compound	symmetry	functional	result
ordered V3Ga0.75Al0.25	Pmmm	r2SCAN	electron occupation of the 3d subshell per vanadium atom 4.0; E_F-referenced center of mass of the occupied V 3d partial DOS -1.56 eV; electron occupation of the 4s subshell per gallium atom 1.2; E_F-referenced center of mass of the occupied Ga 4s partial DOS -7.32 eV; electron occupation of the 4p subshell per gallium atom 2.8; E_F-referenced center of mass of the occupied Ga 4p partial DOS -2.89 eV
Nb6FeGa2	P-62m	r2SCAN	single-crystal elastic constant C11 284 GPa; single-crystal elastic constant C12 103 GPa; single-crystal elastic constant C13 131 GPa; single-crystal elastic constant C33 245 GPa; single-crystal elastic constant C44 86.8 GPa
NiSrPN	P4/nmm	r2SCAN	interband part of Im ε(ω) at a photon energy of 3 eV 7.1; interband part of Im ε(ω) at a photon energy of 5 eV 3.9
C6H16ClN	P31c	r²SCAN+rVV10	K/G 3.65; longitudinal acoustic velocity 3.90 km/s; shear-wave speed c_s 1.75 km/s; mean sound velocity v_m 1.97 km/s; Debye temperature T_D 290 K; κ_ph,min 1.0 W/m·K
Sn2Sr6N	P-3m1	r2SCAN	shortest Sr–N bond length 2.56 Å; shortest Sr–Sn bond length 3.64 Å
Fe7WP12O48	P1	r²SCAN+U	total m_s (with SOC) 10.00 μB per formula unit
Y3Rh4Sn	R-3m	r2SCAN	electron occupation of the 5p subshell per tin atom 2.7; E_F-referenced center of mass of the occupied Sn 5p partial DOS -3.70 eV
UCs2TeI5	I4mm	HSE06	theoretical energy band gap 1.21 eV
InScF6	R-3	r2SCAN	energy separation ΔE to the next valence band 0.00 eV
Pd16Se7	I-43m	r2SCAN	intensity reflection coefficient at 450 nm 40 %; intensity reflection coefficient at 550 nm 46 %; intensity reflection coefficient at 633 nm 50 %; intensity reflection coefficient at 650 nm 51 %
Cr3SBr4Cl3	P3m1	r²SCAN+U+rVV10	site-resolved magnetic moment (Cr) 2.84 μ_B; site-resolved magnetic moment (S) -0.18 μ_B
Co3MnTi2	P-3m1	r2SCAN	electron occupation of the 3d subshell per titanium atom 2.9; E_F-referenced center of mass of the occupied Ti 3d partial DOS -2.40 eV; electron occupation of the 3d subshell per manganese atom 5.7; E_F-referenced center of mass of the occupied Mn 3d partial DOS -2.60 eV; electron occupation of the 3d subshell per cobalt atom 7.8; E_F-referenced center of mass of the occupied Co 3d partial DOS -2.39 eV